Computed values

With LDA, we obtain for BaSr3Pd [Pm-3m] an incompressibility of 23 GPa.

With PET-OMat-S+D3(BJ) (machine-learned potential), we obtain for Y2H2ClI3 [P3m1] an incompressibility of 31 GPa.

Calculations on In4PBi2Sb [P-4m2] with PET-OMAD-S (machine-learned potential) yield an incompressibility of 41 GPa.

Calculations on Sc3O [R-3c] with PBEsol yield an incompressibility of 93 GPa.